DFT results

When DB_As (back bonds to two Ga) near the interface between Al$_{2}$O$_{3}$ and (001)-oriented GaAs with As termination (0.7 Å into the GaAs from interface 1, the upper As-terminated (001) face of GaAs against Al2O3, total charge 0, reaction: As-H → bare As + H in a nearby bond) is calculated with HISS + transition-state theory with a kT/h prefactor (remark: one path at one site in one model; the bonds that change differ from those named; not checked against measurements), the log10(k$_{f}$/s⁻¹) with zero-point energy correction at 125 °C is -9.2, the log10(k$_{f}$/s⁻¹) with zero-point energy correction at 400 °C is 0.1, the log10 k_−1 (k_−1 in s⁻¹, reverse step, ZPE-corrected) at 125 °C is 5.2 and the log10 k_−1 (k_−1 in s⁻¹, reverse step, ZPE-corrected) at 400 °C is 8.6.

We ran r²SCAN on an O atom (bonded to 2 In and 1 Ga; 2.85 Å from the defect) at an O vacancy (charge 0; the missing O was bonded to 2 In and 1 Ga; nearest metals Ga at 1.7 Å, In at 1.9 Å, In at 2.0 Å, Ga at 3.7 Å and In at 3.7 Å) in amorphous oxide of In and Ga in the atomic ratio 1:1 (remark: not checked against measurements; a learned potential made the glass; the structure isn't a minimum in HSE06; with the core hole its sign may differ) and found that its O 1s binding energy shift in the initial-state approximation, relative to the O mean in the pristine film is -0.09 eV and its initial-state contribution to the O 1s binding energy shift, referenced to the same atom with no defect present is 0.08 eV.

When the reaction O-H* + GaEt3 → O-GaEt2* + C2H6 (first ligand exchange) on hydroxylated monoclinic HfO$_{2}$(-111) with 2.3×10¹⁴ cm⁻² terminal and 2.3×10¹⁴ cm⁻² bridging OH groups (1.31 nm² cell) is calculated with RPBE//r2SCAN+rVV10 (remark: not checked against measurements; includes a rearrangement after desorption; other bonds change too), the desorption energy E$_{des}$ (gaseous product) is -1.04 eV.

We ran r2SCAN+rVV10 on the reaction [C4H9S]* + MoCl5 → Cl* + [C4H9S]MoCl4 at a full inhibitor layer of butanethiol (bound by BuSH → C4H9S* + ½ H2; 5.7 per nm²), less one molecule per cell, on clean (0001) surface of ruthenium (1.57 nm² cell) (remark: not checked against measurements; from a constrained structure, not a true saddle; the top may be a constrained point on the way into the layer) and found that its ΔE‡ relative to the separated reactants is -1.66 eV.

We ran HSE06 on r2SCAN geometries on an O atom (bonded to 4 Zn; 2.90 Å from the defect) at an O vacancy holding one H (charge -1; as H on metal; the missing O was bonded to 4 Zn; nearest metals Zn at 1.9 Å, Zn at 2.1 Å, Zn at 2.1 Å, Zn at 2.8 Å and Zn at 3.0 Å) in amorphous In-Ga-Zn oxide (In:Ga:Zn = 1:1:4) (remark: such values missed their lab check; a learned potential made the glass; it may ionize in a larger cell; metals trap two of the electrons, and in HSE06 such forms are almost never as stable as charge +1) and found that its C_Q (e²qQ/h) of ¹⁷O is 0.61 MHz.

We ran HSE06-D3//r2SCAN+rVV10 on N$_{2}$H$_{4}$ adsorption on Si(100)-2×1 with a single Cl on each atom of every dimer (coverage 0.85 per nm², intact) (remark: not checked against measurements) and found that its adsorption energy (negative if bound) is -0.34 eV.

When initially clean amorphous InGaZnO$_{4}$ with 6.0 O atoms per nm² each replaced by 2 Cl (1.16 nm² cell) is calculated with r2SCAN+rVV10 (remark: a rebuilt layer, which a real surface needn't reach; from a provisional projection; one patch of a glass that a learned potential made), the mean ICOHP of the intact Zn–O back bonds before modification, for surface Zn bonded to 2 Cl of the added atoms is -1.70 eV and the ⟨ICOHP⟩ of intact Zn–O backbonds, after modification, surface Zn with 2 added Cl is -1.86 eV.

When a single Ru adatom on Rh(111) with both in-plane lattice constants reduced by 1.5% is calculated with transition-state theory on r2SCAN+rVV10 with PBEsol's prefactor (remark: not checked against measurements; the slab's magnetism may be an artefact; only a scale, as the barrier is under 3 kT), the hopping rate per path in the easiest direction at 400 °C is 2.2e+11 s⁻¹.

When wurtzite GaN with Zn on 8.33% of the cation sites and Nb on 4.17% of the cation sites (stress-free, one quasi-random Ga42Zn4Nb2N48 cell) is calculated with r2SCAN+rVV10 (remark: not checked against measurements), the electromechanical coupling coefficient k_t² is 2.0 %.

When the metal atom (of those within 4 Å) whose 1s level changes most at an O vacancy (charge +2) in amorphous In-Ga-Zn-O (In:Ga:Zn = 3:1:2) is calculated with HSE06 on r2SCAN geometries (remark: such values missed their lab check; a learned potential made the glass; some sites include a lasting rearrangement of the glass), the mean absolute ⁶⁷Zn NQCC (C_Q) across 9 sites where that atom is Zn is 40.0 MHz, the unsigned ⁶⁷Zn QCC (C_Q), min. over 9 Zn sites is 19.4 MHz, the maximum magnitude of the ⁶⁷Zn quadrupolar coupling constant C_Q over 9 sites where that atom is Zn is 55.0 MHz, the 1σ variation over 9 Zn sites in the unsigned ⁶⁷Zn NMR quadrupolar coupling C_Q is 13.1 MHz, the size of the quadrupole coupling C_Q of ⁶⁷Zn (mean over the 5 sites where it's bonded to 3 O) is 49.4 MHz and the size of the quadrupole coupling C_Q of ⁶⁷Zn (mean over the 4 sites where it's bonded to 4 O) is 28.2 MHz.

When an isolated Mg⁰–Mn⁰ atom pair (lowest electronic state found, head-on collision, by centre-of-mass energy) is calculated with scalar-relativistic ωB97M-V (remark: not checked against measurements), the minimum internuclear distance at a collision energy of 1 eV is 2.423 Å, the minimum internuclear distance at a collision energy of 3 eV is 1.972 Å, the minimum internuclear distance at a collision energy of 10 eV is 1.492 Å, the minimum internuclear distance at a collision energy of 30 eV is 1.173 Å, the minimum internuclear distance at a collision energy of 100 eV is 0.892 Å and the minimum internuclear distance at a collision energy of 300 eV is 0.637 Å.

We ran optB88-vdW//rev-vdW-DF2 on Al(acac)Cl$_{2}$ on the Al/Ni-terminated NiAl(110) surface (acac: acetylacetonate) (remark: the same calculation in rev-vdW-DF2 missed its lab check on binding energies) and found that its harmonic Gibbs free energy of adsorption at 10 Pa and 200 °C is 0.25 eV, its harmonic Gibbs free energy of adsorption at 10 Pa and 300 °C is 0.53 eV and its harmonic Gibbs free energy of adsorption at 10 Pa and 400 °C is 0.80 eV.

We ran HSE06-D3(BJ)//r2SCAN+rVV10 on the etch step (*N)2(*NH)SiF + HF(g) + H2O(g) → (*N)2SiF2···*NH2 + H2O(g) (HF adding across the Si-N back bond (to *NH), with H2O as the proton's relay; biaxially strained by +4%) on β-Si3N4(0001) with 6.0 NH2 and 6.0 NH per nm² (1.62 nm² cell) (remark: r2SCAN+rVV10 missed its lab check on barriers; the saddle covers only part of the step) and found that its E$_{a}$ (from the adsorbed state) is 1.25 eV, its saddle-point energy relative to the separated-reactant asymptote is 0.08 eV, its reverse barrier from the adsorbed products is 0.56 eV and its overall E$_{a}$ (max. rise from any state to a later one, incl. desorption) is 1.27 eV.

We ran ωB97M-V without VV10//ωB97X-D3(BJ) on gaseous AlMe3(AsH3) (name: (arsine)trimethylaluminium) and found that its dipole moment is 3.05 D.

We ran transition-state theory on r2SCAN+rVV10 (no better than guessing on published processes) on the initial uptake of (2,4-dimethylpentadienyl)(ethylcyclopentadienyl)ruthenium after the inhibitor 3-hexyne (100 Pa; a layer with a one-molecule gap in each cell wherever it stays) on bare Ru(0001) vs. methylated a-SiO$_{2}$ as a SiOCH model (2.8 nm⁻² Si-CH$_{3}$, 1.4 nm⁻² OH) (precursor at 10 Pa) (remark: this method missed its lab check on sticking probabilities; first steps on ideal surfaces, not a film's selectivity; one patch of a glass that a learned potential made; the limits are for a further step that takes 1 s or no time; the slab may have a lower form; this approach missed its lab check on selectivity; uptake on Ru(0001) is rough; uptake on SiOCH may be too low) and found that its log10 uptake-rate ratio, Ru(0001) over SiOCH, at 150 °C (lower bound) is 0.8 and its upper bound of log_10(r_Ru(0001)/r_SiOCH), r = uptake rate, at 150 °C is 2.3.

We ran r2SCAN+rVV10 on Sc/Ta co-doped tetragonal Hf$_{0.5}$Zr$_{0.5}$O$_{2}$ (P42/nmc) with 6.25% Sc and 6.25% Ta on the cation sites (stress-free, one quasi-random Hf14Zr14Sc2Ta2O64 cell) and found that its average effective coordination number of Sc is 6.3, its mean bond length around Sc is 2.154 Å, its average effective coordination number of Hf is 6.5, its mean bond length around Hf is 2.131 Å, its average effective coordination number of Zr is 6.7 and its mean bond length around Zr is 2.151 Å.

When the dissociative attachment process e + InBr$_{2}$ → Br + InBr⁻ in the gas phase is calculated with r2SCAN-D4//ωB97X-D3(BJ) (remark: not checked against measurements), the 0 K thermochemical threshold energy is 1.02 eV.

When the reaction NbH2(Cp)* → NbH(Cp)* + H* on Si-terminated NbSi2(10-12) is calculated with optB88-vdW//rev-vdW-DF2 (remark: this method puts whole depositions too far uphill; the surface itself rearranges), the reaction energy with each species adsorbed separately is -0.18 eV.

We ran r2SCAN-D4/SMD//B3LYP-D4 on the aqueous cleavage of the Si-O bond of Si(OH)3-OAl(OH)3⁻ (a cluster model of a silicate of Al) by water (helped by H3PO4) (3 further explicit waters, etchant at 1 mol/L, associative path) (remark: this method missed its lab check; in ωB97M-V/SMD it lies below a neighboring minimum, so is no barrier from that side; includes the metal's uptake of water; the metal may hold too few waters; forms with a further bridge, which can be much lower, were left out) and found that its G(TS2) − G(separated reactants) for H transfer at 25 °C is 37.8 kJ mol⁻¹.

We ran HSE06-D3(BJ)//r2SCAN+rVV10 on the reaction Hf* + 4 F* + 4 Si(CH3)3(OCH3)(g) → Hf vacancy + Hf(OCH3)4(g) + 4 SiF(CH3)3(g) at a top Hf atom (originally bonded to 6 F) on HfF$_{4}$(100) facet (1.52 nm² cell) (remark: r2SCAN+rVV10 missed its lab check on which materials etch) and found that its overall reaction energy per removed atom is 2.90 eV.

We ran r2SCAN ΔSCF on the vacancy-B pair (V$_\text{C}$–B$_\text{C}$) in 4H-SiC (4H polytype, charge -1, on the C site with 4 Si at 1.89 Å, atom: C with 4 Si at 1.85 to 1.89 Å, 3.1 Å from the defect) (remark: such values missed their lab check) and found that its C 1s BE shift referenced to the same crystallographic site in the pristine host is -0.68 eV, its ΔE$_{B}$(C 1s) relative to the perfect-crystal C site average is -0.70 eV, its C 1s BE shift due to initial-state effects, relative to the same lattice site in the pristine bulk is -0.60 eV and its final-state relaxation contribution to the C 1s BE shift from the perfect-lattice value at the same site is -0.08 eV.

When the reaction [C2H5O]* + MoCl5 → Cl* + [C2H5O]MoCl4 at a full inhibitor layer of ethanol (bound by EtOH + OH* → C2H5O* + H2O; 3.4 per nm²), less one molecule per cell, on amorphous MoO$_{3}$ surface bearing 4.1 OH groups per square nanometer, a model of the native oxide on Mo metal (1.46 nm² cell, gas at 10 Pa) is calculated with transition-state theory on HSE06-D3(BJ)//r2SCAN+rVV10 (remark: not checked against measurements; in the adsorbed product the ligand only bridges to the surface; one patch of a glass that a learned potential made; with estimated vibrations), the log₁₀ of the net reaction rate per surface site (s⁻¹) at 250 °C, side reactions ignored is 4.1, the log₁₀ of the net reaction rate per surface site (s⁻¹) at 400 °C, side reactions ignored is 3.5 and the log₁₀ of the net reaction rate per surface site (s⁻¹) at 550 °C, side reactions ignored is 2.8.

We ran rev-vdW-DF2//r2SCAN+rVV10 on the reaction O-H* + O-SiMe2(NMe2)* → (O)2SiMe2* + HNMe2 (later ligand exchange; following O-H* + SiMe2(NMe2)2 → O-SiMe2(NMe2)* + HNMe2; the grafted Si is bonded to one O of the surface) on amorphous SiO$_{2}$ surface with an OH density of 4.1 nm⁻² (1.45 nm² cell) (remark: not checked against measurements; one patch of a glass that a learned potential made) and found that its reaction energy including product desorption is 0.26 eV, its E$_{rxn}$, adsorbed final state, no desorption is -0.07 eV and its desorption energy E$_{des}$ (gaseous product) is 0.33 eV.

When Zn on W's site in free-standing monolayer 2H-WSe2 is calculated with r2SCAN+rVV10 + SOC (remark: such values missed their lab check), the transition level ε(+1/0) measured from the VBM is -0.19 eV, the donor ionization energy (+1/0) is 1.60 eV, the position of the +1/0 defect transition level relative to E$_{vac}$ is -5.28 eV, the acceptor ionization energy (0/−1) is 0.62 eV, the transition level ε(0/−1) measured down from the CBM is 0.79 eV and the position of the 0/-1 defect transition level relative to E$_{vac}$ is -4.47 eV.